First-principles data

rev-vdW-DF2 run on ZrPtSi (F-43m, No. 216), (110) facet, d_slab = 10.7 Å (remark: doubtful: it includes the strain energy of another functional's geometry) finished: E_surf = 2.24 J/m²
PBEsol+D3(BJ) run on InAl2As3 (Imm2, No. 44), (010) facet, d_slab = 12.4 Å finished: calculated E_g^dir = 1.163 eV
SevenNet-0 (machine-learned potential) run on Ag3In2BiO6 (C2/m, No. 12) finished: mean atomic volume = 16.4 Å³ per atom
PBE run on MgScAlO4 (R3m, No. 160), (11-20) facet, d_slab = 8.2 Å finished: E_surf = 1.18 J/m²
PBE run on Y6TaNbO14 (C2/m) (remark: doubtful) finished: electron effective mass m* = 2.57 m_e
HSE06@PBE run on monoclinic AlNbO4, (100) facet, d_slab = 5.8 Å finished: calculated E_g^dir = 5.841 eV
PBE run on SnSi2Ge3 (I-4m2), (100) surface, 6.1 Å film, hydrogen-capped finished: conduction band minimum below the vacuum level = 3.31 eV
PBEsol run on TaW2C3 (P-6m2, No. 187) finished: density of states within about 0.2 eV of the Fermi energy = 0.346 states/eV per atom, G_Hill = 242.5 GPa, Young's modulus (Voigt–Reuss–Hill average) = 598.2 GPa, elastic constant C11 = 656.1 GPa, elastic constant C12 = 233.5 GPa, elastic constant C13 = 172.4 GPa
PET-OMat-S+D3(BJ) (machine-learned potential) run on ordered Sc2Mg0.5Zn0.5S4 (F-43m, No. 216), neutral zinc self-interstitial, pure-element reservoirs, 28-atom supercell finished: E_f = 1.33 eV
PBE run on Hg2STe (P3m1), (11-20) surface, 8.8 Å film finished: conduction band minimum below the vacuum level = 4.32 eV
PET-OMat-S+D3(BJ) (machine-learned potential) run on HfNI (R-3m), sheet, 2 layers finished: cleavage energy = 0.39 J/m²
PET-MAD-S 1.6 (machine-learned potential) run on Ca4Cl5F3 (P-43m, No. 215) finished: mean atomic volume = 21.1 Å³ per atom
SCAN run on beta-Si3N4 (P63/m), In substituting for Si, 1 in 12 (remark: doubtful: the moment doesn't fit the electron count, so bands are partly filled on this k-mesh) finished: net spin magnetisation per cell = 0.813 μB, largest local magnetic moment (spin contribution) = 0.167 μB
PBEsol run on BiSbMnFeO6 (R3, No. 146) finished: density ρ = 7.591 g/cm3, mean NN distance = 1.992 Å, lattice constant a = 5.472 Å, c = 13.61 Å, average distance from Bi to its 6 nearest neighbors = 2.411 Å, average distance from Sb to its 6 nearest neighbors = 2.319 Å
PW91 run on K3Cl2Br (P-6m2, No. 187) finished: calculated largest eigenvalue gap in the neighborhood of the Fermi level = 4.371 eV, calculated electronic gap between occupied and empty levels = 4.371 eV
SevenNet-0 (machine-learned potential) run on Y3SiF5 (P-62m, No. 189), neutral yttrium vacancy defect, pure-element reservoirs, 27-atom supercell finished: E_f = 2.49 eV